{"formula": "SrCaRu2Si4", "sg": "Pm", "xc": "r²SCAN", "nearest neighbours (Ru–Si) [Å]": 2.35, "nearest neighbours (Ca–Si) [Å]": 3.01, "nearest neighbours (Sr–Si) [Å]": 3.10}
{"formula": "NaCuZnF6", "sg": "P-31c", "xc": "r²SCAN", "nearest neighbours (Cu–F) [Å]": 1.89, "nearest neighbours (Zn–F) [Å]": 2.03, "nearest neighbours (Na–F) [Å]": 2.32}
{"formula": "ScPd15Cu4", "sg": "P4/mmm", "xc": "r²SCAN", "nearest neighbours (Pd–Cu) [Å]": 2.70, "nearest neighbours (Pd–Pd) [Å]": 2.70, "nearest neighbours (Sc–Pd) [Å]": 2.74}
{"formula": "Cs2RhBr2F4", "sg": "I4/mmm", "xc": "r²SCAN+rVV10", "nearest neighbours (Rh–F) [Å]": 1.92, "nearest neighbours (Rh–Br) [Å]": 2.48, "nearest neighbours (Cs–F) [Å]": 3.31}
{"formula": "La2PdSn4", "sg": "Amm2", "xc": "r²SCAN", "nearest neighbours (Pd–Sn) [Å]": 2.61, "nearest neighbours (Sn–Sn) [Å]": 2.90, "nearest neighbours (La–Sn) [Å]": 3.35}
{"formula": "Mg5Pt6In", "sg": "Immm", "xc": "r²SCAN", "nearest neighbours (Mg–Pt) [Å]": 2.72, "nearest neighbours (Pt–In) [Å]": 2.78}
{"formula": "C14H28MnN6O4S2", "sg": "P-1", "xc": "r²SCAN+rVV10", "nearest neighbours (H–C) [Å]": 1.09, "nearest neighbours (N–C) [Å]": 1.18, "nearest neighbours (C–O) [Å]": 1.24, "nearest neighbours (C–S) [Å]": 1.62, "nearest neighbours (N–Mn) [Å]": 2.15}
{"formula": "Zr2CoCuGe2", "sg": "P3m1", "xc": "r²SCAN", "nearest neighbours (Cu–Ge) [Å]": 2.44, "nearest neighbours (Co–Ge) [Å]": 2.45, "nearest neighbours (Zr–Co) [Å]": 2.58, "nearest neighbours (Zr–Cu) [Å]": 2.69}
{"formula": "Mg5Pt6Sn", "sg": "Cmmm", "xc": "r²SCAN", "nearest neighbours (Mg–Pt) [Å]": 2.73, "nearest neighbours (Pt–Sn) [Å]": 2.78}
{"formula": "K3AcU2Te6", "sg": "C2/m", "xc": "r²SCAN+rVV10", "nearest neighbours (U–Te) [Å]": 3.20, "nearest neighbours (Ac–Te) [Å]": 3.32, "nearest neighbours (K–Te) [Å]": 3.46}
{"formula": "K2NiMo2O8", "sg": "Cmce", "xc": "r²SCAN+U", "nearest neighbours (Mo–O) [Å]": 1.75, "nearest neighbours (Ni–O) [Å]": 2.00, "nearest neighbours (K–O) [Å]": 2.60}
{"formula": "ScHfCu4", "sg": "F-43m", "xc": "r²SCAN", "nearest neighbours (Cu–Cu) [Å]": 2.50, "nearest neighbours (Hf–Cu) [Å]": 2.93, "nearest neighbours (Sc–Cu) [Å]": 2.93}